{"compound": "Sc5Ti", "space_group": "Cmmm", "method": "r2SCAN", "interband imaginary permittivity ε″ at 0.5 eV": 43, "interband imaginary permittivity ε″ at 0.75 eV": 43, "interband imaginary permittivity ε″ at 1 eV": 31, "interband imaginary permittivity ε″ at 1.25 eV": 24, "interband imaginary permittivity ε″ at 1.5 eV": 20, "interband imaginary permittivity ε″ at 2 eV": 13}
{"compound": "Bi4NiPa2", "space_group": "P-4m2", "method": "r²SCAN+rVV10", "average Bader charge of Pa [e]": 1.54, "average Bader charge of Ni [e]": -0.58, "average Bader charge of Bi [e]": -0.63}
{"compound": "Nb3Te8V", "space_group": "P-6m2", "method": "r²SCAN+rVV10", "saturation magnetization [T]": 0.13, "degree of spin polarisation at the Fermi energy [%]": -16}
{"compound": "C9H6Cd2Cl3N7", "space_group": "P21", "method": "r²SCAN+rVV10", "closest Cd–Cl contact distance [Å]": 2.55}
{"compound": "BiCaF5", "space_group": "P21/c", "method": "r2SCAN", "magnitude of CQ(Bi) [MHz]": 260, "Bi NQR frequency ν_NQR (highest line) [MHz]": 42.2}
{"compound": "Y2RuSi2", "space_group": "P4/mbm", "method": "r2SCAN", "unscreened free-carrier plasma energy ħω_p [eV]": 3.24, "minimum unscreened plasma energy over polarizations [eV]": 2.58, "lowest volume plasmon energy Ep [eV]": 16.85, "fraction of incident sunlight absorbed by an opaque specimen [%]": 50, "daylight transmittance of a 10 nm film [%]": 26, "hyperbolic bandwidth [eV]": 0.00}
{"compound": "Cl8CsH2U", "space_group": "P-1", "method": "r²SCAN+rVV10", "magnetization M [Bohr magnetons per atom]": 0.08}
{"compound": "Pd3PtSe8", "space_group": "R-3m", "method": "r²SCAN+rVV10", "avg. Bader vol. (Pd) [Å^3]": 15.4, "avg. Bader vol. (Pt) [Å^3]": 17.4, "avg. Bader vol. (Se) [Å^3]": 25.2}
{"compound": "Br2EuO2SrV", "space_group": "I4mm", "method": "r²SCAN+U", "calculated energy gap [eV]": 0.88}
{"compound": "Ca2Zn4SnGe3", "space_group": "P-4m2", "method": "r2SCAN", "3d-projected local density of states at the Fermi level per eV per calcium atom": 0.10, "3d-projected local density of states at the Fermi level per eV per zinc atom": 0.008, "5s-projected local density of states at the Fermi level per eV per tin atom": 0.036, "5p-projected local density of states at the Fermi level per eV per tin atom": 0.24, "4s-projected local density of states at the Fermi level per eV per germanium atom": 0.020, "4p-projected local density of states at the Fermi level per eV per germanium atom": 0.23}
{"compound": "Ga4Sn", "space_group": "C2/m", "method": "r2SCAN", "shear modulus G [GPa]": 13.3, "Young's modulus E [GPa]": 36.8, "Poisson's ratio ν": 0.38, "theoretical density [g/cm³]": 6.21, "bulk modulus B [GPa]": 50.8, "Ranganathan–Ostoja-Starzewski anisotropy index": 0.33}
{"compound": "GdO8RbSe2", "space_group": "C2/m", "system": "155Gd Mössbauer spectrum", "method": "r2SCAN", "isomer shift δ at the Gd site referred to a source embedded in SmPd3 [mm/s]": 0.55, "Gd Mössbauer quadrupole coupling constant e²qQ [mm/s]": -2.90, "gadolinium electric field gradient (Vzz) [×10²¹ V/m²]": -6.59, "Gd-site field-gradient asymmetry parameter": 0.31}